Calculated properties

rev-vdW-DF2 predicts that adsorbed SiClF$_3$ on Si-terminated Mo$_3$Si(110) has a r(F–Si) within the adsorbate of 1.58 Å and a r(Si–Cl) within the adsorbate of 2.01 Å. rev-vdW-DF2 predicts that SiCl$_2$F$_2$ on CsCl-structured RuSi(110), mixed Ru/Si termination has a r(F–Si) within the adsorbate of 1.58 Å and a r(Si–Cl) within the adsorbate of 2.02 Å. rev-vdW-DF2 predicts that SiF3I adsorbed on Si-terminated CoSi2(111) has a r(F–Si) within the adsorbate of 1.58 Å and a r(Si–I) within the adsorbate of 2.40 Å. rev-vdW-DF2 predicts that SiClF3 adsorbed on Si-terminated PtSi(011) (axes b < a < c) has a r(F–Si) within the adsorbate of 1.58 Å and a r(Si–Cl) within the adsorbate of 2.01 Å. rev-vdW-DF2 predicts that adsorbed SiCl$_2$F$_2$ on Si-terminated Mo$_5$Si$_3$(110) has a r(F–Si) within the adsorbate of 1.58 Å and a r(Si–Cl) within the adsorbate of 2.02 Å. rev-vdW-DF2 gives adsorbed SiCl$_3$F on Si-terminated NiSi$_2$(111) a r(F–Si) within the adsorbate of 1.59 Å and a r(Si–Cl) within the adsorbate of 2.03 Å. rev-vdW-DF2 predicts that SiF4 adsorbed on Si-terminated MnP-type RhSi(011) (axes b < a < c) has a r(F–Si) within the adsorbate of 1.57 Å. rev-vdW-DF2 gives SiFI3 on the Si-terminated (10-12) surface of TaSi2 a r(F–Si) within the adsorbate of 1.60 Å and a maximum Si–I bond distance in the adsorbate of 2.46 Å. rev-vdW-DF2 predicts that SiH3F adsorbed on Si-terminated IrSi(011) (axes b < a < c) (remark: some starts fell apart, so it may be short-lived) has a r(F–Si) within the adsorbate of 1.61 Å and a maximum Si–H bond distance in the adsorbate of 1.51 Å.